With rev-vdW-DF2//r²SCAN+rVV10, we obtain for the etch step (*O)2SiF2 + HF(g) + H2O(g) → (*O)SiF3 + *OH + H2O(g) (HF breaking the Si-O back bond, with H2O as the proton's relay; once the site has reacted with 1 HF) on amorphous SiO2 surface with 1.4 free OH/nm² (at the Si that starts bonded to F at 1.58, F at 1.58, O at 1.59 and O at 1.60 Å, whose 1.60 Å bond breaks, 1.45 nm² cell) (remark: r2SCAN+rVV10 missed its lab check on barriers; a higher saddle may lie on the way; one patch of a glass that a learned potential made; one site of one small amorphous model; the saddle covers only a later part of the step; the saddle may be that of another motion; the surface is metastable, as it has a lower form) an activation barrier (from the adsorbed state) of 0.49 eV and a transition-state energy (relative to the separated reactants) of -0.64 eV.

With r²SCAN+rVV10 on rescaled r²SCAN geometries, we obtain for C bound to the Ta vacancy in tetragonal Ta4N5 [I4/m] (C next to 1 N, host N displaced off the lattice sites, including the vacancy's formation, C taken from CH4 with release of H2, removed Ta referred to the pure element) (remark: not checked against measurements; a site further from the vacancy may bind it more) a solution energy (without zero-point energy) of 6.40 eV and a solution energy (with zero-point energy from r2SCAN) of 5.89 eV.

With harmonic transition-state theory on optB88-vdW//rev-vdW-DF2, we obtain for CHCOH* → CHCO* + H* on Al/Ru-terminated RuAl(110) (remark: the same calculation in rev-vdW-DF2 missed its lab check on barriers) a log10 of the forward rate constant in s⁻¹ (200 °C) of 5.2, a log10 of the forward rate constant in s⁻¹ (300 °C) of 6.7, a log10 of the forward rate constant in s⁻¹ (400 °C) of 7.7, a log10 of the backward rate constant in s⁻¹ (300 °C, per site at unit coverages) of 2.1 and a log10 of the reaction probability per collision from the gas (300 °C) of 0.0.

With PBEsol + non-self-consistent spin-orbit coupling on rescaled r²SCAN geometries, we obtain for a suspended (112)-oriented film, 1.13 nm in thickness, of tetragonal niobium arsenide [I41md] (10 atomic layers, unlike faces with the top one Nb-terminated, with 3.2 N atoms/nm² adsorbed in an ordered layer on the top face, 300 K, current along [11-1]) (remark: not checked against measurements; functionals differ widely on its moments) a ballistic conductance per width of 2.79 G₀/nm, a ballistic conductance per cross-sectional area of 0.193 ×10¹⁵ S/m², a ratio to the bulk's ballistic conductance per area of 6.73 and a ratio to the bulk's conductivity (at the same constant relaxation time) of 4.09.

With PBEsol on r²SCAN geometries, we obtain for Rh diffusion via vacancies in cubic tantalum metal [Im-3m] (on Ta's site, paired with a vacancy of Ta) (remark: not checked against measurements) a migration barrier (in all three dimensions) of 1.73 eV, a top of the highest hop in which the guest moves (above the lowest guest-vacancy pair) of 1.73 eV and a solute-vacancy binding energy (positive if they attract) of 0.30 eV.

Calculations on the bond-breaking step AlH(CH3)2* → AlH(CH3)* + CH3* on η2-CuAl(001) (b < c < a) terminated in Al/Cu with rev-vdW-DF2 (remark: this method puts whole depositions too far uphill) yield a reaction energy (each species adsorbed separately) of -0.30 eV.

With HSE06 on r²SCAN geometries, we obtain for an O atom (bonded to 4 In; 2.99 Å from the defect) at an O vacancy holding two H (charge 0; as two H on metals; the missing O was bonded to 3 In; nearest metals In at 2.0 Å, In at 2.3 Å, In at 2.5 Å, Zn at 2.9 Å and In at 3.4 Å) in amorphous In-Zn-O with In:Zn = 5:1 (remark: such values missed their lab check; a learned potential made the glass) a quadrupole coupling C_Q of ¹⁷O of 1.85 MHz.

Calculations on a Ga dangling bond with three N back-bonds plus an added H atom near the interface between SiO2 and GaN(1-100) (0.7 Å into the GaN from interface 2) with DFT-r2SCAN (remark: one site in one model; a lower structure may be missing; not checked against measurements) yield a passivation reaction energy (negative if exothermic) exchanging atoms with H2 molecules (Fermi level at mid-gap of GaN) of 0.07 eV.

With DFT-r2SCAN, we obtain for an O atom (of a hydroxyl; neighbours Ga at 1.84 Å (which has 4 O), Ga at 1.95 Å (5 O); H at 0.977 Å; 0.98 Å from the defect) at interstitial H (charge +1; as a hydroxyl; nearest metals Ga at 2.4 Å, Ga at 2.4 Å, Ga at 2.8 Å, Zn at 2.9 Å and Ga at 3.0 Å) in amorphous Ga-Zn-O with Ga:Zn = 5:1 (remark: such values missed their lab check; a learned potential made the glass) a quadrupole coupling C_Q of ¹⁷O of 7.60 MHz and a field-gradient asymmetry η of 0.65.

With DD-PBE0 on r²SCAN geometries, we obtain for one additional Rh atom in a densified amorphous SiO2 network (charge -1, Fermi level at mid-gap, mean over cells' lowest sites) (remark: not checked against measurements; the glass is a bond-switching model) a solution energy (against a free Rh atom) of 1.75 eV.

Calculations on the reaction Sn(PEt3)2* + 4 F* → Sn vacancy + SnF4(PEt3)2(g) at a top Sn atom (originally bonded to 6 F) on SnF4(001) (1.65 nm² cell) with RPBE//r²SCAN+rVV10 (remark: not checked against measurements; a state may be metastable) yield a desorption energy of the etch product of 0.39 eV.

Calculations on As_Ga near the interface of pseudomorphic In0.5Ga0.5As on InP(001) (5.2 Å into the In0.5Ga0.5As from interface 1, at a site bonded to 4 As, Fermi level at the VBM of In0.5Ga0.5As, against grey As and α-Ga) with DFT-HSE06 (remark: one site in one model; a hybrid's energy for a metal is a doubtful reference; not checked against measurements) yield a formation energy (charge +2) of 1.60 eV, a formation energy (charge +1) of 1.80 eV and a formation energy (charge 0) of 2.27 eV.

Calculations on an O atom (bonded to 4 In; 2.49 Å from the defect) at interstitial H (charge -1; as a hydroxyl; nearest metals In at 2.5 Å, In at 2.6 Å, In at 2.7 Å, In at 2.9 Å and In at 3.0 Å) in amorphous In2O3 with HSE06 on r²SCAN geometries (remark: such values missed their lab check; a learned potential made the glass; it may ionize in a larger cell; metals trap two of the electrons, and in HSE06 such forms are almost never as stable as charge +1) yield a quadrupole coupling C_Q of ¹⁷O of 2.59 MHz.

With PBEsol on r²SCAN geometries, we obtain for Sb interstitial in a-Si3N4 (charge +2, Fermi level at mid-gap, mean over cells' lowest sites) (remark: not checked against measurements; a learned potential made the glass; the guest binds to a flaw of the glass in some cells; this method may prefer other sites) a solution energy (against a free Sb atom) of 0.40 eV.

Calculations on Ir_Al in wurtzite aluminum nitride (charge -1, spin 3/2, about C3v symmetry, nucleus: Al with 4 N at 1.85 to 1.90 Å, 3.2 Å from the atom with the most spin, mean of 3 alike) with DFT-HSE06 (remark: the isotropic part lacks core polarization) yield a principal ²⁷Al hyperfine value (smallest in size) of 1.34 MHz, a principal ²⁷Al hyperfine value (middle in size) of 2.07 MHz and a principal ²⁷Al hyperfine value (largest in size) of 3.06 MHz.

With r²SCAN+rVV10, we obtain for the reaction O-Ga(NMe2)2* + H2O → O-Ga(NMe2)(OH)* + HNMe2 (co-reactant's ligand exchange; following O-H* + Ga(NMe2)3 → O-Ga(NMe2)2* + HNMe2; the grafted Ga is bonded to one O and one OH of the surface) on hydroxylated β-Ga2O3(010), with 5.8 terminal OH and 5.8 bridging OH per nm² (1.37 nm² cell) a zero-point correction to the adsorption energy before reaction of 0.12 eV.

With HSE06 on r²SCAN+rVV10 geometries, we obtain for ZrO2 in the tetragonal P42/nmc structure with Zn replacing 3.12% of the cations, charge-balanced by vacancies on 1.56% of the O sites (clamped to the polar phase's (001) plane at -2% biaxial strain, in its own lowest orientation, one quasi-random Zr31ZnO63 cell) (remark: the same calculation in r2SCAN+rVV10 missed its lab check) an energy relative to the polar Pca21 film of 10.9 meV per formula unit.

Calculations on an O atom (bonded to C and Si) of intact adsorbed Si(OEt)4 on bare TiN(100) surface (coverage 0.86 per nm²) with r²SCAN on r²SCAN+rVV10 geometries (remark: the hole is probably overscreened in this small cell) yield a Bader charge of O (with the core hole, counting its charge) of -0.81 e and an adsorbate's gain of Bader electrons with the core hole (which overstates the charge transfer) of 0.61.

With r²SCAN+rVV10, we obtain for one H2 molecule in amorphous MgAl2O4 (at one cell's lowest site, centred 2.65 Å from the nearest atom of the undisturbed glass, closest contact H to O 2.46 Å, at rest) (remark: a learned potential made the glass) a harmonic wavenumber of the guest with the glass held still (highest mode) of 4320 cm-1, a harmonic wavenumber of the guest with the glass held still (2nd highest mode) of 470 cm-1, a harmonic wavenumber of the guest with the glass held still (3rd highest mode) of 430 cm-1, a harmonic wavenumber of the guest with the glass held still (4th highest mode) of 370 cm-1, a harmonic wavenumber of the guest with the glass held still (5th highest mode) of 260 cm-1 and a harmonic wavenumber of the guest with the glass held still (6th highest mode) of 210 cm-1.

With r²SCAN on HSE06 geometries, we obtain for Pt_Sn in tetragonal rutile stannic oxide (charge +1, spin 1/2, about D2h symmetry, nucleus: Pt with 6 O at 1.94 to 2.00 Å, part of the defect and with the most spin) (remark: transition-metal guests' couplings missed their lab check; the orbital term is left out, and may be large; in a test radical the isotropic part was over 25% off the all-electron value) an axial ¹⁹⁵Pt hyperfine coupling b (A∥ = a + 2b) of -167 MHz.

With r²SCAN+rVV10, we obtain for (Li, Ti) co-doped layered hexagonal GaN with 2.08% Li and 4.17% Ti on the cation sites, layers held flat (stress-free, one quasi-random Ga45Ti2LiN48 cell) (remark: not checked against measurements) an energy relative to the wurtzite phase of 418.9 meV per formula unit.

With r²SCAN on HSE06 geometries, we obtain for Ru on Al's site in alpha-Al2O3 [R-3c] (charge 0, spin 1/2, about C3 symmetry, nucleus: O with 4 Al at 1.84 to 1.98 Å, 3.84 Å from the atom with the most spin, mean of 3 alike) (remark: in a test radical the isotropic part was over 25% off the all-electron value) an isotropic ¹⁷O hyperfine coupling a of -1.45 MHz and an axial ¹⁷O hyperfine coupling b (A∥ = a + 2b) of -0.45 MHz.

Calculations on an O atom (bonded to 2 Si of the surface) of reacted N2O (split into N2 (with no bond to the surface) and O (on Si)) on Si0.5Ge0.5(100) with every Si–Ge dimer saturated by OH (on Si) and H (on Ge), adjacent dimers in a row oppositely oriented (coverage 0.82 per nm²) with r²SCAN ΔSCF on r²SCAN+rVV10 geometries (remark: not checked against measurements; one random arrangement of the alloy; other products may be lower) yield a core-level O 1s binding-energy shift (relative to O bonded to N in gaseous N2O) of -6.16 eV, an initial-state part of the O 1s shift (relative to O bonded to N in gaseous N2O) of -2.72 eV and a final-state (screening) part of the O 1s shift (relative to O bonded to N in gaseous N2O) of -3.44 eV.

Calculations on the (W_Hf + Al_Zr) complex in HZO [Pc] (polar orthorhombic phase, Hf and Zr in alternate (001) planes, charge -2, spin 3/2, about C1 symmetry) with DFT-HSE06 yield a net spin on all the Al atoms of 0.01 electrons, a net spin on all the Hf atoms of 0.03 electrons, a net spin on all the O atoms of 0.62 electrons, a net spin on all the W atoms of 2.21 electrons and a net spin on all the Zr atoms of 0.13 electrons.